DFT results

r2SCAN+rVV10 run on cubic Al(100)/tetragonal Nb₅Si₃(100), lattice match 2 finished: work of separation W_sep = 3.47 J/m2, shortest film–substrate distance = 2.52 Å, work function difference (Al minus Nb₅Si₃) = 0.304 eV
r2SCAN+rVV10 with HSE06 band edges run on film of orthorhombic Bi₂Al₄O₉(100) on hexagonal MoSe₂(0001) finished: hole barrier from Bi₂Al₄O₉ into MoSe₂ = -0.376 eV, electron barrier from MoSe₂ into Bi₂Al₄O₉ = 2.08 eV
HSE06 run on Ba₄P₂O (Cmce, no. 64) finished: computed direct gap Eg^dir = 1.59 eV, computed band gap including spin-orbit coupling = 1.59 eV
r2SCAN+rVV10 run on cubic TbMg(100)/TiSi₂(111) (Fddd) finished: work of separation W_sep = 3.07 J/m2, shortest film–substrate distance = 2.66 Å, work function difference (TbMg minus TiSi₂) = -1.66 eV
r2SCAN+rVV10 run on P4/mmm CoPt(001) on Fd-3m ZnRh2O4(100) (remark: this method failed a lab check: work of separation) finished: work of separation W_sep = 3.75 J/m2
r2SCAN run on Ca₅Si₃/Si(110) Schottky contact finished: interfacial energy = 0.565 J/m2
r2SCAN+rVV10 with HSE06 band edges run on film of orthorhombic ScAlN₂(010) [wurtzite (10-10)] on tetragonal BiOI(001) finished: hole barrier from ScAlN₂ into BiOI = 1.67 eV, electron barrier from BiOI into ScAlN₂ = 3.87 eV
r2SCAN+rVV10 run on cubic ScPd₃(110)/cubic ThO₂(110) finished: shortest film–substrate distance = 2.18 Å, interfacial dipole = 2.25 eV
r2SCAN+rVV10 with HSE06 band edges run on WSi₂N₄/HfSSe bilayer finished: electron barrier from HfSSe into WSi₂N₄ = 1.85 eV
r2SCAN+rVV10 with HSE06 band edges run on film of tetragonal AgInSe₂(103) on cubic BaO(100) finished: hole barrier from AgInSe₂ into BaO = 0.299 eV, electron barrier from BaO into AgInSe₂ = -2.04 eV
r2SCAN+rVV10 run on tetragonal FePt(001)/cubic TiPtGe(100) finished: shortest film–substrate distance = 2.46 Å, interfacial dipole = 0.778 eV
r2SCAN+rVV10 run on orthorhombic ScSi(010)/hexagonal Mg(0001) finished: work of separation W_sep = 1.35 J/m2, shortest film–substrate distance = 2.77 Å, work function difference (ScSi minus Mg) = -1.20 eV
r2SCAN+rVV10 run on I4/m Hf5Te4(110) on C2/c Bi2Ti4O11(100) finished: shortest film–substrate distance = 1.93 Å, interfacial dipole = -0.356 eV
r2SCAN+rVV10 run on I41/a CaMoO4(001) on I4/mmm K2HgO2(001) finished: work of separation W_sep = 0.521 J/m2, shortest film–substrate distance = 2.47 Å, interfacial dipole = 3.05 eV
r2SCAN+rVV10 run on Pnma Ni2Si(001) on P21/c MoO2(100), fit 2 finished: work of separation W_sep = 2.01 J/m2, shortest film–substrate distance = 1.68 Å, work function difference (Ni₂Si minus MoO₂) = 0.684 eV
r2SCAN+rVV10 with HSE06 band edges run on cubic Cu(111) on orthorhombic La₃TaO₇(001), lattice match 2 (remark: this method failed a lab check: a barrier's change between two metals on one substrate) finished: φBn = 1.71 eV, φBp = 3.22 eV
r2SCAN+rVV10 run on cubic FeCo(110)/hexagonal WSe₂(0001) (remark: this method failed a lab check: work of separation) finished: work of separation W_sep = 0.970 J/m2
r2SCAN+rVV10 run on tetragonal SnO₂(110)/tetragonal Pr₂O₂Te(101) finished: work of separation W_sep = 1.06 J/m2, shortest film–substrate distance = 2.41 Å, interfacial dipole = 2.18 eV
r2SCAN+rVV10 run on hexagonal PtSb(101̄0)/tetragonal CuAl₂(110) finished: work of separation W_sep = 1.75 J/m2, shortest film–substrate distance = 2.44 Å, work function difference (PtSb minus CuAl₂) = 0.121 eV
r2SCAN+rVV10 with HSE06 band edges run on I-4 Ni3P(110) on P42/mnm TiO2(100) (remark: this method failed a lab check: a barrier's change between two metals on one substrate) finished: φBn = 0.463 eV, φBp = 2.91 eV
r2SCAN+rVV10 with HSE06 band edges run on film of cubic Si(100) on rhombohedral TlBiS₂(101̄4) finished: hole barrier from Si into TlBiS₂ = -0.532 eV, electron barrier from TlBiS₂ into Si = 0.187 eV
r2SCAN+rVV10 run on cubic KCl(110)/tetragonal Ga₂AsP(112) [zincblende (110)] finished: work of separation W_sep = 0.306 J/m2, shortest film–substrate distance = 2.32 Å, interfacial dipole = -1.14 eV
r2SCAN+rVV10 run on rock salt-type SrO(001) with a Cu(111) overlayer finished: interface distance d_int = 2.59 Å
r2SCAN+rVV10 with HSE06 band edges run on TiSi₂(010) (Cmcm) on cubic Gd₃Ga₅O₁₂(110) (remark: this method failed a lab check: a barrier's change between two metals on one substrate; 4f levels left out) finished: φBn = 0.906 eV, φBp = 4.29 eV